PBEsol0 predicts that orthorhombic HfO₈Ti₃ (Immm, orthorhombic) (remark: doubtful: it includes the strain energy of another functional's geometry) has an E_mix (ref. TiO₂ and HfO₂, both P42/mnm) of 21.49 meV atom⁻¹.